The vacancy–fluorine complex (V<sub>O</sub>–F<sub>O</sub>) in monoclinic hafnium oxide [P2<sub>1</sub>/c, No. 14] (at O sites with 4 Hf neighbors (average 2.20 Å) and 3 Hf neighbors (average 2.08 Å), spin moment 1 μB in the 0 charge state and 0 μB in the -1 charge state) was studied in DD-r2SCAN (remark: such values missed their lab check), where its vertical photoionization energy for electron emission from charge state -1 equals 1.41 eV.